Calculated properties

Formula; Symmetry; Method; Result
LiCd; P4/mmm; DFT (PBE); "density ρ 5.378 g/cm3; mean nearest-neighbor separation 2.884 Å; average distance d_avg from Li to the 12 nearest atoms 3.013 Å; average distance d_avg from Cd to the 12 nearest atoms 3.013 Å"
TaNb₃Si₄C₈; I-4m2; DFT (PBEsol); "density ρ 5.669 g/cm3; mean nearest-neighbor separation 1.960 Å; unit cell dimension a 6.392 Å; c-axis length 9.579 Å; average distance d_avg from Nb to the 4 nearest atoms 2.077 Å; average distance d_avg from Ta to the 4 nearest atoms 2.073 Å"